Computed values

Crystal; Space group; Method; Median ħω of optical transitions [eV]
barium aluminum oxide BaAl2O4; No. 11; DFT (PBEsol); 10.80